| Formula | Symmetry | System | Method | Remark | Result |
|---|---|---|---|---|---|
| Ag substituting for Co at the coincidence interface of Si-terminated CoSi2(111) with β-Si3N4(0001) | - | substituting on the most open Co site, one solute atom per 0.49 nm², matched at 4:1 surface cells, rotated by 0°, Si3N4 strained by -1.2% and -1.2% | r2SCAN | not checked against measurements; an idealized interface, with no sites tried inside the Si3N4; depends on the coverage, as the cell is narrow | energy of the segregated solute minus that of the solute on a substitutional site in bulk CoSi$_{2}$ -0.95 eV |
| Rh | Fm$\bar{3}$m | freestanding 1.21-nm-thick (110)-oriented thin film, slab of 9 atomic layers, ordered N adlayer (9.8 atoms/nm²) on the top surface | r2SCAN | magnetic here, unlike the bulk, perhaps spuriously; functionals differ widely on its moments | DOS(E$_{F}$) normalised by the number of atoms in the conductor 1.46 states/(eV atom) |